First-principles data

r2SCAN run on Ti2InN MAX phase(11-20), 7.6 Å thick film finished: DOS within ~0.2 eV of EF = 0.608 states/eV per atom
WC run on CeNi2Al3 (space group P6/mmm), Ce-site Lu, 1-in-6 replacement finished: DOS within ~0.4 eV of EF = 1.300 states/eV per atom
r2SCAN run on Ca2Ir4ZnSi3 (space group P-4m2), Si-site Al (4-fold site), 1-in-9 replacement finished: energy of substitution = -0.11 eV
PBEsol run on Ag5Al, (11-20) film, parent-cubic {110} orientation, thickness of about 9 Å, with replacement of the outermost silver by gold finished: avg. NN distance rNN = 2.709 angstrom, thickness between the outermost atoms = 7.321 angstrom
r2SCAN run on Ga3Al2N2P3 (space group I-4m2), neutral interstitial Ga, calculated in a cell of 50 atoms finished: largest host-atom relaxation distance = 1.685 angstrom
PBEsol run on HfTa3C4 (space group Cmmm) finished: DOS within ~0.4 eV of EF = 0.290 states/eV per atom
r2SCAN run on Ga2AlNAs2 (space group P3m1) finished: DOS within ~0.4 eV of EF = 0.075 states/eV per atom
PBEsol run on U2SbN2 (space group P-3m1) finished: lattice parameter along the a axis = 3.814 angstrom, c-axis length = 7.139 angstrom
r2SCAN+D3(BJ) run on SrMgGe (space group Pnma), (001) surface, 12.7 Å film finished: valence band maximum below the vacuum level = 2.26 eV
HSE12s run on BaZrP2(11-20) (space group R-3m), 7.8 Å thick film (remark: doubtful: this k-mesh is coarse for a metal) finished: valence band maximum below the vacuum level = 3.62 eV
r2SCAN run on Mg2Au (space group C2/m) finished: lattice parameter along the a axis = 4.855 angstrom, b = 4.850 angstrom, c-axis length = 5.293 angstrom, calculated density = 7.355 g/cc, avg. NN distance rNN = 2.823 angstrom, average distance between Au and its 8 nearest neighbours = 2.825 angstrom
optB86b-vdW run on RuRh2Pt(100) (space group I4/mmm), 9.5 Å thick film finished: workfunction = 5.40 eV
HSE06 run on HfZr2S6(11-20) (space group P-3m1), 7.0 Å thick film finished: theoretical smallest direct gap = 1.943 eV
LDA run on MnCo4Ga5(110) (space group P4/mmm), 4.0 Å thick film finished: DOS within ~0.2 eV of EF = 1.464 states/eV per atom, electron spin polarization in an energy window around EF = -65.27 %, highest spin magnetic moment among all atomic sites = 3.570 μB
r2SCAN run on Nb6NiAu (space group Pm-3), neutral vacant Au site, calculated in a cell of 32 atoms finished: average displacement of first-nearest-neighbor atoms away from the defect site = -0.064 angstrom, largest host-atom relaxation distance = 0.069 angstrom
r2SCAN+rVV10 run on MgMnBi2S4Cl2(010) (space group C2/m), 3.8 Å thick film (remark: not the ground state; doubtful: it includes the strain energy of another functional's geometry) finished: surface energy σ = 0.41 J/m^2
r2SCAN run on TaMn2Ge (space group P4/mmm) finished: K0 = 147 GPa
r2SCAN+D3(BJ)-ATM run on zirconium monosulfide (space group P4/nmm), Zr-site Hf, 1-in-16 replacement finished: energy of substitution = 0.51 eV
PBEsol run on Hf3ZrPd4Ge4 (space group Cm) finished: theoretical band gap = 0.00 eV
HSE06 run on Sr4MoAlO8 (space group Cmmm), neutral vacant O site (next to 1 Mo), calculated in a cell of 28 atoms finished: DOS within ~0.4 eV of EF = 0.004 states/eV per atom, total spin magnetic moment of the cell = 4 μB
r2SCAN run on Ag5Cu2 (space group C2/m), neutral interstitial Ag, calculated in a cell of 35 atoms (remark: doubtful: a label or description may not fit the structure that was computed) finished: largest host-atom relaxation distance = 3.001 angstrom
rev-vdW-DF2 run on Sr2Au6Ge3 (space group P31m), Au-site Ag (3-fold site), 1-in-18 replacement finished: DOS within ~0.4 eV of EF = 0.394 states/eV per atom
LDA run on CsNiBr3 (space group P63/mmc), (11-20) surface, 11.1 Å film finished: valence band maximum below the vacuum level = 5.00 eV
r2SCAN run on ZrIrSi (space group Pnma) finished: atomic volume = 16.0 Å3/atom